Simulation summary

## amorphous InGaO_x (In/Ga = 1/5), Ga atom (neighbours O at 1.82, 1.88, 1.90, 1.91 and 2.34 Å; nearest metal Ga at 2.77 Å; 4.6 Å from the defect) at an O vacancy (charge +1; the missing O was bonded to 3 Ga; nearest metals Ga at 1.8 Å, Ga at 1.8 Å, Ga at 2.1 Å, Ga at 3.6 Å and Ga at 3.7 Å)
r2SCAN results
remark: a learned potential made the glass; this form is never the stable one in HSE06
s-orbital spin population in the atom's PAW sphere: 0.006 electrons
p contribution to the atom's net spin in its projector augmented-wave (PAW) sphere: 0.003 electrons
d-projected spin population within the atomic PAW sphere: 0.001 electrons